First-principles data

With r²SCAN on HSE06 geometries, we obtain for an Au substitutional on Si in α-quartz SiO$_{2}$ (space group P3$_{2}$21, trigonal) (charge 0, spin 1/2, about C1 symmetry, nucleus: O with 1 Si at 1.65 Å and 1 Au at 1.89 Å, 3.69 Å from the atom with the most spin) (remark: the sign means little, as η is near 1) a nuclear quadrupole coupling constant of ¹⁷O of -7.08 MHz. With r²SCAN on HSE06 geometries, we obtain for a pair made of a Si substitutional on Hf and a C substitutional on O in monoclinic HfO$_{2}$ (space group P2$_{1}$/c, monoclinic) (charge +3, spin 1/2, on the O site with 3 Hf at a mean 2.08 Å, about C1 symmetry, nucleus: O with 1 C at 1.33 Å and 2 Hf at 2.11 to 2.32 Å, 1.33 Å from the atom with the most spin) a nuclear quadrupole coupling constant of ¹⁷O of -7.35 MHz and a local spin population from Voronoi analysis of 0.121 electrons. Calculations on Ge on Al's site next to interstitial H in alpha-Al2O3 (space group R-3c) (charge -1, spin 1/2, about C3 symmetry, nucleus: O with 3 Al at 1.80 to 1.90 Å, 2.46 Å from the atom with the most spin, mean of 3 alike) with r²SCAN on HSE06 geometries yield a nuclear quadrupole coupling constant of ¹⁷O of 2.30 MHz and a local spin population from Voronoi analysis of 0.070 electrons.